First-principles data

compound, space group, method, remark, result
lanthanum palladium copper germanide La2PdCuGe4, No. 38, DFT (r2SCAN), -, 44 component of the elastic stiffness tensor in Voigt notation 54.9 GPa; 55 component of the elastic stiffness tensor in Voigt notation 55.9 GPa; 66 component of the elastic stiffness tensor in Voigt notation 45.1 GPa
CaBiGaB2O7, No. 35, DFT (r2SCAN), -, 11 component of the elastic stiffness tensor in Voigt notation 290 GPa; 12 component of the elastic stiffness tensor in Voigt notation 105 GPa; 13 component of the elastic stiffness tensor in Voigt notation 95.8 GPa; 22 component of the elastic stiffness tensor in Voigt notation 273 GPa; 23 component of the elastic stiffness tensor in Voigt notation 85.9 GPa; 33 component of the elastic stiffness tensor in Voigt notation 245 GPa
hexagonal-diamond germanium, -, DFT (r2SCAN), -, 11 component of the elastic stiffness tensor in Voigt notation 153 GPa; 12 component of the elastic stiffness tensor in Voigt notation 37.1 GPa; 13 component of the elastic stiffness tensor in Voigt notation 20.7 GPa; 33 component of the elastic stiffness tensor in Voigt notation 175 GPa; 44 component of the elastic stiffness tensor in Voigt notation 44.5 GPa
strontium calcium copper silicide SrCaCuSi3, No. 69, DFT (r2SCAN), -, 44 component of the elastic stiffness tensor in Voigt notation 37.5 GPa; 55 component of the elastic stiffness tensor in Voigt notation 73.8 GPa; 66 component of the elastic stiffness tensor in Voigt notation 43.0 GPa
Li2TaO3, Immm, DFT (r2SCAN), -, 11 component of the elastic stiffness tensor in Voigt notation 292 GPa; 12 component of the elastic stiffness tensor in Voigt notation 59.5 GPa; 13 component of the elastic stiffness tensor in Voigt notation 78.3 GPa; 22 component of the elastic stiffness tensor in Voigt notation 548 GPa; 23 component of the elastic stiffness tensor in Voigt notation 115 GPa; 33 component of the elastic stiffness tensor in Voigt notation 186 GPa
Y-Mg-Zn compound YMg2Zn2, No. 139, DFT (r2SCAN), elastically unstable, 11 component of the elastic stiffness tensor in Voigt notation 53.1 GPa; 12 component of the elastic stiffness tensor in Voigt notation 73.4 GPa; 13 component of the elastic stiffness tensor in Voigt notation 45.9 GPa; 33 component of the elastic stiffness tensor in Voigt notation 96.5 GPa; 44 component of the elastic stiffness tensor in Voigt notation 41.0 GPa; 66 component of the elastic stiffness tensor in Voigt notation 52.4 GPa
K2PdBr4 (potassium tetrabromopalladate(II)), No. 123, r2SCAN+rVV10, -, 11 component of the elastic stiffness tensor in Voigt notation 33.4 GPa; 12 component of the elastic stiffness tensor in Voigt notation 5.7 GPa; 13 component of the elastic stiffness tensor in Voigt notation 8.0 GPa; 33 component of the elastic stiffness tensor in Voigt notation 24.9 GPa; 44 component of the elastic stiffness tensor in Voigt notation 8.0 GPa; 66 component of the elastic stiffness tensor in Voigt notation 6.1 GPa
α-LiUO2(AsO4), -, DFT (r2SCAN), -, 45 component of the elastic stiffness tensor in Voigt notation 6.1 GPa; 46 component of the elastic stiffness tensor in Voigt notation -2.2 GPa; 56 component of the elastic stiffness tensor in Voigt notation -3.6 GPa
La-Mg-Sn compound La3Mg2Sn4, No. 12, DFT (r2SCAN), -, 11 component of the elastic stiffness tensor in Voigt notation 75.0 GPa; 12 component of the elastic stiffness tensor in Voigt notation 50.9 GPa; 13 component of the elastic stiffness tensor in Voigt notation 21.8 GPa; 22 component of the elastic stiffness tensor in Voigt notation 105 GPa; 23 component of the elastic stiffness tensor in Voigt notation 30.8 GPa; 33 component of the elastic stiffness tensor in Voigt notation 115 GPa
Mg-Ag compound Mg5Ag, No. 8, DFT (r2SCAN), -, 46 component of the elastic stiffness tensor in Voigt notation -2.8 GPa
CaZn2TeO6, R3, DFT (r2SCAN), -, 11 component of the elastic stiffness tensor in Voigt notation 240 GPa; 12 component of the elastic stiffness tensor in Voigt notation 119 GPa; 13 component of the elastic stiffness tensor in Voigt notation 83.7 GPa; 33 component of the elastic stiffness tensor in Voigt notation 195 GPa; 44 component of the elastic stiffness tensor in Voigt notation 53.2 GPa; 14 component of the elastic stiffness tensor in Voigt notation -2.1 GPa
Fr2NbOCl5, No. 107, r2SCAN+rVV10, -, 11 component of the elastic stiffness tensor in Voigt notation 27.7 GPa; 12 component of the elastic stiffness tensor in Voigt notation 6.5 GPa; 13 component of the elastic stiffness tensor in Voigt notation 10.6 GPa; 33 component of the elastic stiffness tensor in Voigt notation 23.8 GPa; 44 component of the elastic stiffness tensor in Voigt notation 8.7 GPa; 66 component of the elastic stiffness tensor in Voigt notation 4.2 GPa
In (indium), No. 229, DFT (r2SCAN), elastically unstable, 11 component of the elastic stiffness tensor in Voigt notation 37.2 GPa; 12 component of the elastic stiffness tensor in Voigt notation 42.2 GPa; 44 component of the elastic stiffness tensor in Voigt notation 6.8 GPa
Ta-Co-Rh-Ga compound TaCoRhGa, No. 216, DFT (r2SCAN), -, 11 component of the elastic stiffness tensor in Voigt notation 276 GPa; 12 component of the elastic stiffness tensor in Voigt notation 192 GPa; 44 component of the elastic stiffness tensor in Voigt notation 125 GPa
Ti4NbAl3, P4/mmm, DFT (r2SCAN), -, 11 component of the elastic stiffness tensor in Voigt notation 209 GPa; 12 component of the elastic stiffness tensor in Voigt notation 51.0 GPa; 13 component of the elastic stiffness tensor in Voigt notation 124 GPa; 33 component of the elastic stiffness tensor in Voigt notation 133 GPa; 44 component of the elastic stiffness tensor in Voigt notation 112 GPa; 66 component of the elastic stiffness tensor in Voigt notation 61.3 GPa
Ce2ReC2, Pnma, DFT (r2SCAN), -, 11 component of the elastic stiffness tensor in Voigt notation 202 GPa; 12 component of the elastic stiffness tensor in Voigt notation 47.2 GPa; 13 component of the elastic stiffness tensor in Voigt notation 84.1 GPa; 22 component of the elastic stiffness tensor in Voigt notation 234 GPa; 23 component of the elastic stiffness tensor in Voigt notation 51.2 GPa; 33 component of the elastic stiffness tensor in Voigt notation 173 GPa
La-Au-Bi compound LaAu2Bi, No. 194, r2SCAN+rVV10, -, 11 component of the elastic stiffness tensor in Voigt notation 113 GPa; 12 component of the elastic stiffness tensor in Voigt notation 97.9 GPa; 13 component of the elastic stiffness tensor in Voigt notation 60.8 GPa; 33 component of the elastic stiffness tensor in Voigt notation 109 GPa; 44 component of the elastic stiffness tensor in Voigt notation 30.9 GPa
Mn-Fe compound Mn5Fe3, No. 65, DFT (r2SCAN), -, 11 component of the elastic stiffness tensor in Voigt notation 187 GPa; 12 component of the elastic stiffness tensor in Voigt notation 73.9 GPa; 13 component of the elastic stiffness tensor in Voigt notation 111 GPa; 22 component of the elastic stiffness tensor in Voigt notation 214 GPa; 23 component of the elastic stiffness tensor in Voigt notation 93.8 GPa; 33 component of the elastic stiffness tensor in Voigt notation 133 GPa
magnesium iridium germanide Mg2IrGe2, No. 12, DFT (r2SCAN), -, 11 component of the elastic stiffness tensor in Voigt notation 169 GPa; 12 component of the elastic stiffness tensor in Voigt notation 60.0 GPa; 13 component of the elastic stiffness tensor in Voigt notation 74.8 GPa; 22 component of the elastic stiffness tensor in Voigt notation 133 GPa; 23 component of the elastic stiffness tensor in Voigt notation 70.5 GPa; 33 component of the elastic stiffness tensor in Voigt notation 129 GPa
tin tungsten oxide SnW2O8, No. 13, DFT (r2SCAN), -, 11 component of the elastic stiffness tensor in Voigt notation 187 GPa; 12 component of the elastic stiffness tensor in Voigt notation 68.2 GPa; 13 component of the elastic stiffness tensor in Voigt notation 75.0 GPa; 22 component of the elastic stiffness tensor in Voigt notation 208 GPa; 23 component of the elastic stiffness tensor in Voigt notation 96.9 GPa; 33 component of the elastic stiffness tensor in Voigt notation 201 GPa
Ca-Ni-Ir-Ga compound CaNiIrGa2, No. 119, DFT (r2SCAN), -, 11 component of the elastic stiffness tensor in Voigt notation 146 GPa; 12 component of the elastic stiffness tensor in Voigt notation 72.8 GPa; 13 component of the elastic stiffness tensor in Voigt notation 81.7 GPa; 33 component of the elastic stiffness tensor in Voigt notation 153 GPa; 44 component of the elastic stiffness tensor in Voigt notation 46.9 GPa; 66 component of the elastic stiffness tensor in Voigt notation 64.2 GPa
C11H14N2O4, No. 4, r2SCAN+rVV10, -, 46 component of the elastic stiffness tensor in Voigt notation -4.1 GPa
Pd-Pt-Zn compound PdPtZn, No. 6, DFT (r2SCAN), -, 46 component of the elastic stiffness tensor in Voigt notation 15.7 GPa
Ca-Y-Cu-Ga compound CaYCuGa, No. 216, DFT (r2SCAN), -, 11 component of the elastic stiffness tensor in Voigt notation 78.8 GPa; 12 component of the elastic stiffness tensor in Voigt notation 48.5 GPa; 44 component of the elastic stiffness tensor in Voigt notation 44.7 GPa